Crystal  Space group  Method  Remark  Energy of mixing from As2O3 and As2S3 in the C2 structure [meV/atom]
As$_{2}$S$_{2}$O  #5  rev-vdW-DF2  doubtful: the cell and its end members may not have kept one structure  74.59